Calculated properties

Crystal, Symmetry, System, Method, Result
Nb4Mn4Ni4AlGa3, P-43m, -, PET-OMat-S (machine-learned potential), energy of formation -0.20 eV/atom
cadmium mercury zinc selenide (CdHg2Zn2Se5), Imm2, "(100)-oriented surface, slab thickness = 4.2 Å", r²SCAN+rVV10, surface energy 0.35 J/m2
ilmenite CdSnO3, R-3, "Be substituting for Sn, 1 in 8", GGA-PBEsol, substitution energy 3.25 eV
K3Cd3OCl8, P1, middle pair, r²SCAN, net spin moment of the cell 2 μB; largest spin moment on one atom 0.743 μB
InGaNSb, Pmn21, "(100)-oriented surface, slab thickness = 11.5 Å", r²SCAN, mean distance to the nearest neighbour 2.147 Å; distance between the film's outermost nuclei 11.08 Å; shortest distance between two atoms 1.840 Å
ScHf3Zr2 intermetallic, P-62m, "neutral Zr_Sc center, calculated in a cell of 48 atoms", MS-PBEl, density of states within about 0.4 eV of the Fermi level 0.863 states/eV per atom
ordered Cd0.25Zn0.75Te, P1, "Hg_Cd center, 1-in-4 replacement", HSE, theoretical widest gap near the Fermi level 1.792 eV; theoretical gap between filled and empty levels 1.792 eV
tantalum chromium aluminum carbide (TaCrAlC), P-6m2, -, r²SCAN+rVV10, energy of formation -0.35 eV/atom
vanadium tungsten selenide (VW3Se8), Pmm2, -, GGA-PBEsol, density of states within about 0.4 eV of the Fermi level 0.316 states/eV per atom
TiTa2W5 intermetallic, I4/mmm, -, HISS, density of states within about 0.4 eV of the Fermi level 0.702 states/eV per atom
magnesium zinc tin selenide (MgZn2SnSe4), I-42m, -, LDA, energy of formation -0.59 eV/atom
Sc3In3Al2N8, P3m1, "Co substituting for Al (site 2 of 2), 1 in 4", DD-r²SCANH, net spin moment of the cell 4 μB; largest spin moment on one atom 2.949 μB